First-principles data

- Zr₈Sc₂O₁₉ (space group P4̄m2, No. 115), electrons as charge carriers: r2SCAN+SOC Seebeck coefficient at 300 K (doping 1e+18 per cm³) -463 μV/K, Seebeck coefficient at 300 K (doping 1e+19 per cm³) -264 μV/K, Seebeck coefficient at 300 K (doping 1e+20 per cm³) -78 μV/K
- C₁₄H₁₂Br₂HgN₂O₄ (space group C2/c, No. 15): r2SCAN+rVV10 quadrupole coupling size (Hg) 254 MHz, highest NQR line (Hg) 133 MHz
- YAgAu2Al2 (space group P-3m1): r²SCAN field gradient Vzz (Ag) -0.22 ×10²¹ V/m², field gradient Vzz (Au) 10.8 ×10²¹ V/m², field gradient's asymmetry (Au) 0.00
- UCe₃Rb₃Se₈ (space group R3̄m, No. 166): r2SCAN+rVV10 mean Bader charge (Rb) 0.80 e, mean Bader charge (Ce) 1.82 e, mean Bader charge (U) 2.00 e, mean Bader charge (Se) -1.23 e
- indium gallium zinc oxide (ZnInGaO₄) (space group R3m, No. 160), Ir_Zn: r2SCAN with HSE06 band edges (remark: further charges may be stable) zero phonon line (hole capture at charge +2) 1.51 eV, relaxation energy (hole capture at charge +2) 0.93 eV, mean phonon energy (hole capture at charge +2) 55 meV, lower bound on the Huang Rhys factor (hole capture at charge +2) 16.8, classical barrier to nonradiative capture (hole capture at charge +2) 0.09 eV
- ScCoCa₃O₆ (space group R3̄c, No. 167), hole carriers: HSE06+SOC Seebeck coefficient at 300 K (doping 1e+18 per cm³) 633 μV/K, Seebeck coefficient at 300 K (doping 1e+19 per cm³) 435 μV/K, Seebeck coefficient at 300 K (doping 1e+20 per cm³) 244 μV/K, Seebeck coefficient at 300 K (doping 1e+21 per cm³) 94 μV/K
- MnNbAs (space group Pnma, No. 62): r2SCAN+SOC orbital moments (spins along b, Mn) 0.042 μB, orbital moments (spins along a, Mn) 0.039 μB
- Ba8ZnN2 (space group C2/m): r2SCAN+rVV10 field gradient Vzz (Zn) -2.06 ×10²¹ V/m², field gradient's asymmetry (Zn) 0.72, quadrupole coupling size (Zn) 6.09 MHz, highest NQR line (Zn) 1.69 MHz, field gradient Vzz (N) 0.15 ×10²¹ V/m², field gradient's asymmetry (N) 0.26